r2SCAN on HSE06 geometries gives the aluminum–vacancy complex (Al_Hf–V_O) in o-hafnia in Pca21, no. 29 (charge +2, spin 1/2, on the O site with 4 Hf at a mean 2.18 Å, about C1 symmetry, nucleus: Hf with 7 O at 2.01 to 2.32 Å, 2.32 Å from the atom with the most spin) (remark: the electron may be partly the host's own) a net unpaired spin inside the atomic Voronoi polyhedron of -0.006 electrons.